Calculated properties

r²SCAN+rVV10 run on MgInAl (P4/nmm), (100) surface, 9.3 Å film finished: E_surf = 0.8 J/m²
HSE06 run on ε-Ti2N (P42/mnm), vanadium substitutional on titanium, 6.25% V finished: DOS near EF (about ±0.4 eV) = 0.348 states/eV per atom
HSE06 run on Zn3SSeTe (Imm2), (100) surface plane, 6.0 Å film finished: computed minimum direct band gap = 2.417 eV
r2SCAN run on PbSnS2 (R3m), Ge substituting for Sn, 1 in 7 (remark: doubtful: it includes the strain energy of another functional's geometry) finished: substitution energy E_sub = 0.5 eV